With PET-OMat-S (machine-learned potential), we obtain for hexagonal Ga5AgSc3 in P-62m a formation energy of -0.53 eV per atom.
Calculations on trigonal Zn5MgTe6 in P3m1 (biaxially strained by +0.8% in the (10-10) plane) with GW (G₀W₀@PBEsol) yield a calculated smallest direct gap of 2.107 eV.